{"formula": "gas-phase reaction HfCl4 + Si(OCH3)(OSiH3)3 → Hf(CH3O)Cl3 + SiCl(OSiH3)3", "case": "second reactant: a molecular model of a methoxy group; surface modeled: silica", "xc": "r2SCAN-D4//ωB97X-D3(BJ)", "remark": "not checked against measurements; the saddle lies below the separated products; another of the model's groups binds in the highest saddle, which may lie too low", "enthalpy of the singlet transition state relative to the separated reactants at 298 K [kJ/mol]": 8.9}
{"formula": "monoclinic InGaZnO₄", "sg": "P2/m", "case": "Si_Ga–Oᵢ center, Ga and Zn ordered in rows, charge -1, C1 symmetry, atom: the defect's Si, with 5 O as neighbours", "xc": "r²SCAN", "single-atom spring constant k_max along the stiffest direction with all other atoms clamped [eV/Å²]": 43.4, "middle eigenvalue of the on-site force-constant matrix with all other atoms held fixed [eV/Å²]": 32.7, "on-site force constant along the softest direction (all other atoms fixed) [eV/Å²]": 25.4}
{"formula": "(0001)-oriented α-Al₂O₃ with its surface hydroxylated to 15.3 bridging OH per nm²", "case": "F atom (bonded to 2 Al of the surface) of reacted PF5 (split into F4HOP (with OH from the slab, with no bond to the surface) and F (on Al)), adsorbed at an areal density of 0.73/nm²", "xc": "HSE06 ΔSCF on r2SCAN+rVV10 geometries", "remark": "its lab check passed, but had no case like this; other products may be lower", "F 1s binding energy (referenced to the vacuum level of the adsorbate-free surface, calibrated to one measured line) [eV]": 689.33}
{"formula": "CH2CH(CH)O adsorbed on Mo(111)", "xc": "RPBE//rev-vdW-DF2", "remark": "the same calculation in rev-vdW-DF2 missed its lab check", "E_form (ref. CH₄(g), H₂O(g), H₂(g)) [eV]": 3.50}
{"formula": "Pd/Si-terminated Fe2P-type Pd2Si(0001) with one adsorbed C atom per cell", "case": "cut with its top layer 1.75 Å above the next (Pd/Si) layer, termination variant 1, 145 Å² surface cell", "xc": "LAK + Boltzmann transport", "remark": "the same calculation in r2SCAN missed its lab check on pure metals", "diffuse scattering fraction 1 - p (0 for specular scattering)": 0.593, "thickness-normalised excess resistivity Δρ·d for one surface of a thick film [μΩ cm nm]": 28.53, "per-defect diffuse scattering cross section [Å²]": 77.6, "increase in ρt over the clean surface, normalized to 1 defect per nm² [μΩ cm nm]": 37.31}
{"formula": "O-site N in amorphous Ga-Zn mixed oxide ([Ga]:[Zn] = 1:2)", "case": "O site originally coordinated by Ga (1.87 Å) and three Zn (1.99, 2.20, 2.21 Å), E_F at the CBM, referenced to ½N₂ and ½O₂", "xc": "HSE", "remark": "a learned potential made the glass; not checked against measurements, and a related check on crystals missed; a single hole may be bound too weakly; one site in one model", "charged-state formation energy (q = 0) [eV]": 4.23}
{"formula": "a-HfO₂/a-Al₂O₃ stack", "case": "Al atom (bonded to 4 O at 1.72 to 2.02 Å; 1.8 Å from the defect's centre; 1.6 Å into the amorphous Al2O3 from the interface) at an O vacancy (charge 0; 1.9 Å into the amorphous Al2O3 from the interface) in a stack", "xc": "r2SCAN ΔSCF on HSE06 geometries", "remark": "atoms' shifts narrowly missed their lab check; one small model of the interface; the frozen core made Al's shifts 12% off in test molecules", "Al 2p core-level shift with respect to the mean binding energy in the interior of a-Al₂O₃ without the defect [eV]": -1.13}
{"formula": "amorphous mixed oxide of indium, gallium and zinc in the atomic proportions 3:1:2", "case": "O atom (of a hydroxyl; neighbours Ga at 1.92 Å (which has 5 O), Zn at 2.07 Å (4 O), In at 2.52 Å (5 O); H at 0.992 Å; 0.99 Å from the defect) at interstitial H (charge +1; as a hydroxyl; nearest metals Zn at 2.3 Å, Ga at 2.4 Å, Zn at 2.7 Å, In at 2.8 Å and Ga at 2.9 Å), convolved with a 1 eV broadening function, energies calibrated on the observed peak of ZnO", "xc": "r2SCAN with a full core hole", "remark": "such values missed their lab check; a learned potential made the glass", "oxygen K-edge XAS onset (0.25 Mb cross-section threshold) [eV]": 534.11, "center of gravity of the O K-edge absorption from 528 to 548 eV [eV]": 539.42, "photon energy hν of the single maximum in the O K-edge photoabsorption cross-section [eV]": 537.4}
{"formula": "SiCl(CH₃)₃ adsorbed on the W (110) facet", "xc": "rev-vdW-DF2", "remark": "this method missed its lab check on binding energies", "adsorption free energy in the harmonic approximation at 200 °C and 10 Pa [eV]": 0.51, "adsorption free energy in the harmonic approximation at 300 °C and 10 Pa [eV]": 0.75, "adsorption free energy in the harmonic approximation at 400 °C and 10 Pa [eV]": 0.98}
{"formula": "gas-phase reaction Ru(acac)3 → Ru(CH3C(O)CHCO)(acac)2 + CH3", "case": "acac: acetylacetonate", "xc": "ωB97M(2)//PBE0-D3(BJ)", "remark": "not checked against measurements", "ΔH_r(T = 298 K) [kJ/mol]": 249.5}
{"formula": "gaseous HfCl2(OMe)2⁺", "case": "doublet, cation of: dichlorodimethoxohafnium", "xc": "ωB97X-D3(BJ)", "ZPE [eV]": 2.248}
{"formula": "gaseous BMe(PH3)", "case": "name: methyl(phosphine)boron", "xc": "binary-encounter-Bethe (BEB) theory on Hartree-Fock orbitals with an ωB97M-V threshold", "remark": "not checked against measurements; a ground state's spin is unsure", "total electron impact ionisation cross-section at 50 eV [Å²]": 10.2, "total electron impact ionisation cross-section at 70 eV [Å²]": 10.3, "total electron impact ionisation cross-section at 100 eV [Å²]": 9.66, "total electron impact ionisation cross-section at 200 eV [Å²]": 7.25, "total electron impact ionisation cross-section at 500 eV [Å²]": 4.08, "total electron impact ionisation cross-section at 1000 eV [Å²]": 2.43}